r2SCAN meta-GGA run on trigonal YOF, point defect Si_F (remark: this charge state isn't settled) finished: silicon displacement from the lattice site in the -1 charge state = 1.99 Å, silicon displacement from the lattice site in the -2 charge state = 0.77 Å, silicon displacement from the lattice site in the -3 charge state = 0.79 Å